Computed values

short-circuited Ag(111)/Pca2_1-Hf0.5Zr0.5O2(001)/Ag(111) heterostructure, 8 cation planes thick, ordered alloy, fcc Ag strained to fit the film, abrupt single-domain model, polarization counted from cubic fluorite, at the interface that the polarization points away from
functional: r2SCAN+rVV10
remark: not checked against measurements
interfacial Hf–Ag contact density (Hf in the film, Ag in the electrode): 8.8 per nm²
closest Hf(film)···Ag(electrode) contact: 3.44 Å
mean contact distance between the film's hafnium and the electrode's silver atoms: 3.67 Å